DFT results

Q: What does PBE give for Sn2HfCdAu2 (No. 160)?
A: The formation energy is -0.26 eV per atom.

Q: What does r2SCAN give for MoW2Si6 (No. 69) (remark: doubtful: it includes the strain energy of another functional's geometry)?
A: The formation energy is -0.36 eV per atom.